Nb₂W₂Se₅Te₃ (space group Pm); PBE+D3(BJ); volume 22.1 Å³ per atom
NiAs-type magnesium telluride, +2% biaxial strain in the (10-10) plane, other dimensions held; DFT-PBEsol (remark: doubtful); directionally averaged hole effective mass (harmonic mean) 0.301 m0